Q: What does DFT (r2SCAN) give for the point defect V_C× (site 1 of 4) in SnSi5C4Ge2 [Pmm2] (48-atom cell)?
A: The DOS within ~0.4 eV of E_F is 0.084 states/eV per atom.

Q: What does BEEF-vdW give for the point defect Fe_Mn in Al2CoIr2MnTi2 [P-4m2] (1 in 4) (remark: doubtful)?
A: The DOS within ~0.4 eV of E_F is 0.397 states/eV per atom, the spin polarization near the Fermi level is 48.68 %, the net μ_spin per cell is 1.1 μ_B and the largest local magnetic moment (spin contribution) is 0.699 μ_B.

Q: What does DFT (r2SCAN) give for Pb2RuLiO6 [P21/c]?
A: The DOS within ~0.4 eV of E_F is 0.195 states/eV per atom, the spin polarization near the Fermi level is -10.91 % and the largest local magnetic moment (spin contribution) is 1.209 μ_B.

Task: estimate the TM result for the point defect Hf_Ca in NiRh4Ca2B4 [Fmmm] (1 in 8).
Answer: DOS within ~0.4 eV of E_F 0.242 states/eV per atom